| compound | symmetry | system | measured | theory | remark | result |
|---|---|---|---|---|---|---|
| monoclinic Ba₂YB₂O₆Cl | P2₁/m, #11 | neutral V(O) center (site 3 of 4), 48-atom host supercell | - | DD-r²SCANH | doubtful | calculated widest gap near the Fermi level 4.330 eV |
| monoclinic Ge₃Si | P2₁/m, #11 | Sb(Ge) center (site 4 of 6), 1/24 substitution | - | DFT (r2SCAN) | - | calculated widest gap near the Fermi level 0.308 eV; calculated gap between filled and empty levels 0.000 eV |
| MgBi2O6 | P42/mnm | Mn substituting for Bi, 1 in 8 | undoped MgBi2O6 (P42/mnm): optical gap 1.61 eV (diffuse reflectance) | hybrid DFT (HSE06) | - | calculated widest gap near the Fermi level 0.669 eV; calculated gap between filled and empty levels 0.669 eV; net spin moment of the cell 2 μB; largest spin moment on one atom 2.747 μB |
| CdZn4O5 | Imm2 | N substituting for O (next to 2 Cd and 2 Zn), 1 in 15 | - | r²SCAN+D3(BJ)-ATM | - | calculated widest gap near the Fermi level 0.547 eV; calculated gap between filled and empty levels 0.547 eV |
| demicheleite-(Cl) (bismuth sulfide chloride) | - | - | band gap 1.89 eV (SbSI type) | HSE06+D3(BJ) | - | calculated widest gap near the Fermi level 2.581 eV; calculated gap between filled and empty levels 2.581 eV |
| orthorhombic tantala | Pmmn, #59 | - | Ta2O5 (phase not stated): band gap 4.2 eV (300 K) | GW (G₀W₀@r²SCAN) | - | calculated widest gap near the Fermi level 3.952 eV; calculated gap between filled and empty levels 3.952 eV |
| monoclinic Rb₃KAg₂Sb₂ | Pm, #6 | - | - | B3PW91 | - | calculated widest gap near the Fermi level 2.196 eV; calculated gap between filled and empty levels 2.196 eV |
| MgCd3Se2Te2 | P3m1 | - | - | hybrid DFT (HSE06) | - | calculated widest gap near the Fermi level 1.151 eV; calculated gap between filled and empty levels 1.151 eV |